Computed values

hexagonal vanadium disilicide (P6$_2$22), unsupported Ø 0.95 nm nanowire with [0001] axial orientation, made, 36 atoms per unit cell, composition V$_{12}$Si$_{24}$, T = 300 K, transport along the wire axis, projected onto atomic spheres
functional: r2SCAN meta-GGA
remark: magnetic here, unlike the bulk, perhaps spuriously
fraction of the ballistic conductance carried by undercoordinated atoms: 79.0 %

breaking of the Al-N bond in [Al(OH)$_3$-NH$_2$]⁻ (a model cluster for AlN under alkaline conditions) by HF in aqueous solution, 3 added explicit waters, c(etchant) = 1 mol/L, via initial addition of the new group to the metal
functional: ωB97M-V/SMD//B3LYP-D4
remark: this method missed its lab check; includes the metal's uptake of water; the metal may hold too few waters
ΔG of the reactant complex vs. separated reactants (25 °C): -72.6 kJ mol⁻¹

amorphous SiO$_2$ with a surface OH density of 4.1 nm⁻², band of the Si-O stretch of OH bonded to Si (mixed with the Si-O stretch of O bonded to Hf and Si; one mode per cell) at the reacting site before the step (O)2Hf(NEtMe)2* + H2O → (O)2Hf(NEtMe)(OH)* + HNEtMe (earlier: Hf(NEtMe)4 binds at O-H and loses NEtMe as HNEtMe, then the grafted group loses NEtMe as HNEtMe to another O-H), 1.5 nm² surface cell
functional: r²SCAN+rVV10
remark: not checked against measurements; one small patch, and a learned potential made the glass
integrated IR absorption intensity per cell, polarised along the surface normal: 16 km/mol

initially bare cubic TaN(100), then modified (added O: 5.2 per nm²), recoil ejection of O from the surface, PKA: outermost O with 2 O–Ta bonds to the surface, E$_{PKA}$ = 8.864 eV, direction: outward normal, cell: 0.77 nm², temperature: 0 K, one trajectory
functional: r²SCAN molecular dynamics
O height change z(5.39 fs) − z(0): 0.54 Å
O height change z(11.87 fs) − z(0): 1.06 Å
O height change z(20.43 fs) − z(0): 1.59 Å
O height change z(29.12 fs) − z(0): 2.01 Å
O height change z(41.64 fs) − z(0): 2.52 Å
O height change z(58.81 fs) − z(0): 3.08 Å